According to r2SCAN, Sr$_5$Al$_3$F$_{19}$ [I4/m, tetragonal] has an electron effective mass of 0.57 m_e.
According to r2SCAN, Na$_4$ScIn$_3$S$_8$ [R$\bar{3}$m, rhombohedral] has an electron effective mass of 0.50 m_e.
According to r2SCAN, NaRhSi2O6 [C2/c] has an electron effective mass of 2.00 m_e.
According to r2SCAN, TlScS$_2$ [R$\bar{3}$m, rhombohedral] has an electron effective mass of 0.81 m_e.
At the r2SCAN+rVV10 level, RuBi$_4$Br$_2$ [C2/m, monoclinic] shows an electron effective mass of 0.56 m_e.
According to r2SCAN, KTl(SeH)2 [I4/m] has an electron effective mass of 0.28 m_e.
At the r2SCAN+U level, Co$_3$Sb$_4$O$_6$F$_6$ [R3, rhombohedral] shows an electron effective mass of 0.60 m_e.
At the r2SCAN+rVV10 level, LaAcS$_4$ [Cm, monoclinic] shows an electron effective mass of 0.65 m_e.
At the r2SCAN+rVV10 level, Tl3Pb2US6 [C2/m] shows an electron effective mass of 6.40 m_e.
At the r2SCAN level, SrPbMo$_2$O$_8$ [I$\bar{4}$m2, tetragonal] shows an electron effective mass of 2.00 m_e.
At the r2SCAN+rVV10 level, RbNpH$_2$Br$_8$ [P$\bar{1}$, triclinic] shows an electron effective mass of 17.00 m_e.
At the r2SCAN level, Ba$_4$Nd$_2$Cu$_2$O$_9$ [P$\bar{4}$n2, tetragonal] shows an electron effective mass of 3.30 m_e.
According to r2SCAN+rVV10, PbUTaS$_6$ [P$\bar{3}$1c, trigonal] has an electron effective mass of 7.20 m_e.
At the r2SCAN level, Na$_2$CuRhCl$_6$ [R3, rhombohedral] shows an electron effective mass of 1.30 m_e.
According to r2SCAN, Cu$_3$In$_2$GaSe$_6$ [C2, monoclinic] has an electron effective mass of 0.05 m_e.
At the r2SCAN+rVV10 level, C$_{12}$H$_{11}$ClN$_2$O [P2$_1$, monoclinic] shows an electron effective mass of 32.00 m_e.
According to r2SCAN, trigonal Eu1 O6 Sb1 Ti1 [P312] has an electron effective mass of 10.00 m_e.
When CsI (Pm-3m) is measured, the electron mass is 0.42 m_e (CsCl type, band mass, not polaron mass). According to r2SCAN+rVV10, B2 CsI has an electron effective mass of 0.55 m_e.
At the r2SCAN+rVV10 level, Ba$_2$MgNpS$_5$ [Cmc2$_1$, orthorhombic] shows an electron effective mass of 9.60 m_e.
According to r2SCAN, Na$_4$Sc$_3$NpS$_8$ [R$\bar{3}$m, rhombohedral] has an electron effective mass of 0.77 m_e.
At the r2SCAN+U+rVV10 level, Rb$_2$FeCl$_4$ [I4/mmm, tetragonal] shows an electron effective mass of 3.60 m_e.
At the r2SCAN+rVV10 level, C$_{24}$H$_{22}$Cl$_2$CoN$_6$O$_2$ [P$\bar{1}$, triclinic] shows an electron effective mass of 40.00 m_e.
At the r2SCAN+rVV10 level, C$_{26}$H$_{14}$Cl$_2$N$_2$O$_4$ [P$\bar{1}$, triclinic] shows an electron effective mass of 1.70 m_e.
At the r2SCAN+rVV10 level, Ba2Pa(SH)S4 [Cmc21] shows an electron effective mass of 10.00 m_e.